Computed values

## CuBSSe (I2₁2₁2₁), neutral S-on-B antisite defect (SB), periodic cell with 32 atoms
r2SCAN results
calculated largest energy gap near the Fermi level: 0.643 eV
calculated HOMO-LUMO gap: 0.000 eV

## Co₂AgAl intermetallic (P6̄m2), (112̄0) face, 8.0 Å slab
PBEsol results
work function Φ: 4.3 eV

## Cd2Zn3S3Se2 (Imm2), neutral Cd vacancy (next to 4 S), 30-atom cell, from the pure elements
PBEsol results
ΔE_f: 3.8 eV

## lanthanum tin oxide La₁₀Sn₄O₃ (I4/mmm), neutral La monovacancy (VLa) (site 3 of 4), periodic cell with 34 atoms
r2SCAN results
largest host-atom relaxation distance: 0.278 Å

## Ge₁₁Si (C2), neutral Ge monovacancy (VGe) (site 4 of 6), Si-rich case, periodic cell with 48 atoms
LDA results
remark: doubtful: it includes the strain energy of another functional's geometry
ΔE_f: 2.2 eV

## CaCo6Sb4 (P-6m2), Ge substituting for Sb (9-fold site), 1 in 12
PBEsol results
remark: doubtful
total spin moment m_s of the cell: 2.03 μ_B
maximum site-projected spin moment: 0.185 μ_B

## zinc-blende gallium nitride (F4̄3m), Pt replacing Ga (PtGa), site fraction 1/27
r2SCAN results
calculated largest energy gap near the Fermi level: 0.680 eV
calculated HOMO-LUMO gap: 0.680 eV
experimental value: undoped GaN (β, F-43m): band gap 3.23 eV (300 K, direct)

## Co₃Ru₃Ge₂Si₄ (Amm2), neutral Co monovacancy (VCo) (site 2 of 3), periodic cell with 36 atoms
r2SCAN results
average nearest-neighbor outward relaxation at the defect site: -0.034 Å
largest host-atom relaxation distance: 0.153 Å